{"compound": "ThCuAsO", "space_group": "No. 129", "method": "r²SCAN with spin-orbit coupling", "band gap by r2SCAN with spin-orbit coupling [eV]": 0.00, "topological band gap by r2SCAN [eV]": 0.00}
{"compound": "SrSn2As2", "space_group": "No. 166", "method": "r²SCAN with spin-orbit coupling", "band gap by r2SCAN with spin-orbit coupling [eV]": 0.04}
{"compound": "GeAsTe", "space_group": "No. 166", "method": "r²SCAN with spin-orbit coupling", "band gap by r2SCAN with spin-orbit coupling [eV]": 0.00, "topological band gap by r2SCAN [eV]": 0.00}
{"compound": "Ra3Sn2Te2", "space_group": "No. 166", "method": "r²SCAN with spin-orbit coupling", "band gap by r2SCAN with spin-orbit coupling [eV]": 0.00}
{"compound": "Li2InSb", "space_group": "No. 225", "method": "r²SCAN with spin-orbit coupling", "band gap by r2SCAN with spin-orbit coupling [eV]": 0.16, "topological band gap by r2SCAN [eV]": 0.16}
{"compound": "PbSnS2", "space_group": "No. 26", "method": "r²SCAN with spin-orbit coupling", "band gap by r2SCAN with spin-orbit coupling [eV]": 0.64, "topological band gap by r2SCAN [eV]": 0.00}